Computed values

MS2 run on alpha-cristobalite silicon(IV) oxide in P4₁2₁2 (remark: doubtful: it includes the strain energy of another functional's geometry) finished: total energy with respect to the Pna21 structure = 1.75 meV atom⁻¹
AM05 run on magnesium silicon nitride in R-3m finished: total energy with respect to the Pna21 structure = 164.3 meV atom⁻¹